Computed values

compound & symmetry & case & method & remark & result \\
\hline
trigonal AlGa$_2$P$_3$Ge$_3$S$_3$ & P31m, trigonal & - & rVV10 & - & volume 23 Å³/atom \\
hexagonal Mo$_2$P$_3$ & P$\bar{6}$m2, hexagonal & (0001)-plane biaxial strain: +2.25% & DFT (LDA) & - & volume 15 Å³/atom \\
Sc2PbHfO6 & R3 & - & DFT-PBEsol & - & bulk modulus 152 GPa \\
Mg2HgO3 & I4/mmm & - & DFT-PBEsol & - & density 7.152 g/cm³; mean distance to the nearest neighbour 2.115 Å; lattice constant a 3.192 Å; lattice constant c 13.55 Å; mean distance from the Hg site to its 6 nearest neighbours 2.307 Å \\
rhombohedral FeMnO$_3$ & R$\bar{3}$, rhombohedral & - & SevenNet-l3i5 (machine-learned potential) & without LO-TO splitting & highest zone-center phonon 475 cm-1 \\
monoclinic AgAuS$_2$ & C2/m, monoclinic & +2% uniaxial deformation along [100] & HSE06+D3(BJ) & doubtful & calculated band gap 0.7 eV \\
hexagonal Mg$_2$CoSn & P6$_3$/mmc, hexagonal & +2% uniaxial deformation along [11$\bar{2}$0] & DFT-r2SCAN & without LO-TO splitting & highest zone-center phonon 289 cm-1 \\
Na3Ca3P2Sb & P-62m & - & DFT-HSE06 & - & electron effective mass 0.21 m_e \\
tetragonal Mg$_5$Sc$_3$ & I4/mmm, tetragonal & - & vdW-DF2 & - & formation energy 0.0 eV/atom \\
monoclinic ZrMo$_2$O$_8$ & C2/c, monoclinic & - & GW (G0W0@r2SCAN) & - & calculated smallest direct gap 4.703 eV \\
ScFe2In & Fm-3m & - & DFT-r2SCAN & - & magnetic moment 1.2 μB/atom \\
tetragonal MgBeGe$_2$As$_4$ & I$\bar{4}$, tetragonal & cell parameters taken from MgBeSi$_2$As$_4$ & SevenNet-l3i5 (machine-learned potential) & - & lowest optical phonon at the zone centre (negative if imaginary) 41.28 cm⁻¹ \\